Computed values

bare Ru(0001) versus amorphous SiO2 with 4.1 OH per nm², initial uptake of tetrakis(dimethylamido)titanium after the inhibitor aniline (100 Pa; a full layer wherever it stays), precursor at 10 Pa by transition-state theory on optB88-vdW//r2SCAN+rVV10 (no better than guessing on published processes) (remark: r2SCAN+rVV10 missed its lab check on sticking probabilities; first steps on ideal surfaces, not a film's selectivity; one patch of a glass that a learned potential made; the slab has a lower form; this approach missed its lab check on selectivity; uptake on Ru(0001) may be too high; uptake on SiO2 may be too high) -> log10[uptake rate on Ru(0001) / uptake rate on SiO2] at 150 °C -4.4, log10[uptake rate on Ru(0001) / uptake rate on SiO2] at 250 °C -5.6, log10[uptake rate on Ru(0001) / uptake rate on SiO2] at 350 °C -6.4